Computed values

## Si6GeC5 (P31m), -3% uniaxial strain along [11-20]
PBE results
hole mass (harmonic mean over directions): 0.547 m_e
energy relative to the unstrained cell: 13.15 meV/atom
uniaxial stress, positive in tension: -11.56 GPa

## rocksalt TiN, +1.5% biaxial strain in the (001) plane, other dimensions held
r2SCAN results
density of states within about 0.2 eV of the Fermi level: 0.430 states/eV per atom
mean Fermi velocity: 6.996 10⁵ m/s
energy relative to the unstrained cell: 8.946 meV/atom
mean in-plane stress, positive in tension: 10.07 GPa

## HfCuAl (F-43m)
WC results
computed band gap: 0.00 eV

## TeMoO6 (P4/mmm), at 1.5 GPa
MS2 results
remark: doubtful: the average over energy may be far from the value at the Fermi level itself, and can even change the other way
density of states within about 0.2 eV of the Fermi level: 0.062 states/eV per atom